First-principles data

Task: estimate the r²SCAN result for a Ni substitutional on Hf (Ni_Hf) in rock-salt hafnium(III) nitride (Fm-3m) (1 out of 16).
Answer: density of states N(E) averaged over approximately EF ± 0.4 eV 0.278 states/eV per atom

Task: estimate the GGA-PBEsol result for Pd9CrTa2 (P4/mmm).
Answer: density of states N(E) averaged over approximately EF ± 0.4 eV 0.533 states/eV per atom, spin polarization ratio near the Fermi energy 47.07 % and maximum local spin moment 3.546 μ_B

Task: estimate the r²SCAN result for a Pb substitutional on Mg (Pb_Mg) in InLaMg2Si (I4mm) (1 out of 10).
Answer: density of states N(E) averaged over approximately EF ± 0.4 eV 0.460 states/eV per atom

Q: What does r²SCAN give for a Co substitutional on Ni (Co_Ni) (site 1 of 3) in Ni9CeMg2 (R-3m) (1 out of 36)?
A: The density of states N(E) averaged over approximately EF ± 0.4 eV is 0.962 states/eV per atom, the spin polarization ratio near the Fermi energy is -46.60 % and the maximum local spin moment is 1.835 μ_B.

Task: estimate the HSE result for Ni4Pt3PdFe4Co4 (C2/m).
Answer: density of states N(E) averaged over approximately EF ± 0.4 eV 0.308 states/eV per atom, spin polarization ratio near the Fermi energy -39.93 % and maximum local spin moment 3.393 μ_B

Q: What does GAM give for a Bi substitutional on Cu (Bi_Cu) (site 1 of 2) in enargite-type Cu3SbS4 (1 out of 12)?
A: The density of states N(E) averaged over approximately EF ± 0.4 eV is 0.260 states/eV per atom.

Q: What does r2SCAN+rVV10 give for an In substitutional on Au (In_Au) in A15 AuTa3 (1 out of 8)?
A: The density of states N(E) averaged over approximately EF ± 0.4 eV is 1.018 states/eV per atom.

Task: estimate the r²SCAN result for a neutral vacancy on the N sublattice (V_N) (site 1 of 2) in LaCaN4 (C2) (supercell size: 24 atoms).
Answer: density of states N(E) averaged over approximately EF ± 0.4 eV 0.414 states/eV per atom